* face-centered cubic Ag, Au_{Ag}: DFT-r2SCAN (remark: the same calculation in PBEsol missed its lab check) relaxation volume 0.1 Å³, slope of the formation energy with tensile biaxial strain in the (111) plane -1 meV/%, slope of the formation energy with tensile strain under uniaxial stress along [100] 0 meV/%
* α-cristobalite SiO₂(101) surface with 4.9 single silanol groups per nm², Hf atom (in H3HfO3; bonded to 3 O, and to 2 O of the surface) of the adsorbed product of the step O-HfCl(OH)2* + H2O → O-Hf(OH)3* + HCl (earlier: HfCl4 binds at O-H and loses Cl as HCl, then H2O replaces the grafted group's Cl with OH, releasing HCl (twice)), adsorbate coverage of 0.61 per nm²: r2SCAN on r2SCAN+rVV10 geometries (remark: the product may have lower forms) Bader charge of Hf (ground state) 2.63 e, Bader charge of Hf (with the core hole, counting its charge) 2.82 e, adsorbate's gain of Bader electrons with the core hole (which overstates the charge transfer) 0.32
* monoclinic HfO2 in P21/c, Ca on Hf's site next to N on O's site, charge +2, at a 3-fold site of O, C1 symmetry, local vibrational mode: the 2nd highest of 2, an asymmetric O-N-O stretch: DFT-r2SCAN share of the mode's kinetic energy (on the defect's N) 0.53, share of the mode's kinetic energy (on an O 1.38 Å from the defect's N) 0.27, share of the mode's kinetic energy (on an O 1.35 Å from the defect's N) 0.11
* B₂H₆ on fluorinated wurtzite ZnO(101̄0), surface F density 11.9 × 10¹⁴ cm⁻², molecular adsorption, coverage 0.75 nm⁻²: HSE06-D3//r2SCAN+rVV10 (remark: not checked against measurements; the surface is metastable, as it has a lower form; at best metastable, as a reacted form is lower in r2SCAN+rVV10) adsorption energy (negative if bound) -0.35 eV
* Mo in No. 229, free-standing (110) nanofilm (thickness 2.23 nm), thickness 10 ML, temperature 300 K, current direction [11̄1̄]: PBEsol + non-self-consistent spin-orbit coupling on rescaled r2SCAN geometries (remark: not checked against measurements) ballistic conductance per width (Fermi level shifted by -0.2 eV) 36.0 G₀/nm, ballistic conductance per width (Fermi level shifted by -0.1 eV) 36.5 G₀/nm, ballistic conductance per width (Fermi level shifted by +0.1 eV) 39.6 G₀/nm, ballistic conductance per width (Fermi level shifted by +0.2 eV) 42.9 G₀/nm
* isolated neutral Ba–Tl atom pair, lowest-energy state found, with respect to the isolated atoms: scalar-relativistic Hartree-Fock (remark: not checked against measurements; lacks spin-orbit coupling, which matters here) interaction energy (1.2 Å apart) 167.7 eV, interaction energy (1.3 Å apart) 114.0 eV, interaction energy (1.4 Å apart) 79.07 eV, interaction energy (1.5 Å apart) 55.77 eV, interaction energy (1.6 Å apart) 39.88 eV, interaction energy (1.8 Å apart) 20.92 eV
* post-reaction complex in the gas-phase reaction of HfI₄ with Si(NH₂)₃ to give HfI₃ and SiI(NH₂)₃, doublet; second reactant: a molecular model of a K centre, which is a threefold Si with an unpaired electron; surface modeled: silicon nitride: ωB97X-D3(BJ) Hf-I distance (bond that the reaction breaks) 4.87 Å, Hf-I Mayer bond order (bond that the reaction breaks) 0.00, Si-I distance (bond that the reaction forms) 2.41 Å, Si-I Mayer bond order (bond that the reaction forms) 1.20
* amorphous InGaZnO4 of low density (4.75 g/cm³), O atom (bonded to 3 In and 1 Ga at 1.88 to 2.64 Å), defect-free, quenched sample 6: LAK on r2SCAN geometries (remark: such values missed their lab check; a learned potential made the glass) quadrupole coupling C_Q of ¹⁷O 1.21 MHz
* reaction H2* → 2 H* on Si-terminated tetragonal MoSi2(112) precovered with 14.5 O per nm², simulation cell of 1.24 nm² in the surface plane: harmonic transition-state theory on rev-vdW-DF2 (remark: this method missed its lab check on clean surfaces' barriers; the surface itself rearranges; the layer has a lower arrangement that the search missed; may include a further rebuilding of the surface) log10 of the forward rate constant in s⁻¹ (200 °C) 0.0, log10 of the forward rate constant in s⁻¹ (300 °C) 1.9, log10 of the forward rate constant in s⁻¹ (400 °C) 3.2, log10 of the backward rate constant in s⁻¹ (300 °C, per site at unit coverages) -4.5
* bare (111) surface of Cu₂O, ordered monolayer of the thiol C10H5F17S (R-SH → RS* + H*, R = 1H,1H,2H,2H-perfluorodecyl, H* on a surface anion): BEEF-vdW on rev-vdW-DF2 geometries (remark: not checked against measurements; a non-stoichiometric surface may be more stable; a small difference, which magnifies errors; at one density or more, includes a rearrangement of the surface) reaction energy per added molecule (on going from 1.61 to 2.15 per nm², negative if favourable) -2.2 eV, reaction energy per added molecule (on going from 2.15 to 3.23 per nm², negative if favourable) -2.4 eV
* Ir(111)-(2×2)-O (θ = 1/4, fcc sites), S atom (bonded to C, and to Ir of the surface) of intact adsorbed COS, adsorbate coverage of 0.98 per nm²: r2SCAN on r2SCAN+rVV10 geometries (remark: at best metastable, as a reacted form is lower) Bader charge of S (ground state) 0.01 e, Bader charge of S (with the core hole, counting its charge) -0.11 e, adsorbate's gain of Bader electrons with the core hole (which overstates the charge transfer) 0.91
* B1-phase AlN with In occupying 41.7% of cation sites, zero stress, one Al₂₈In₂₀N₄₈ special quasirandom structure (SQS): DFT-r2SCAN (remark: not checked against measurements) lattice constant a 4.361 Å